DFT results

Compound  Space group  Theory  Maximum thickness-shear-mode (TSM) coupling coefficient k² [%]  Maximum e_31,f [C/m²]  Largest piezoelectric energy harvesting (PEH) figure of merit [GPa]
La2Ti2O7  P21  r²SCAN  5.3  1.31  3.2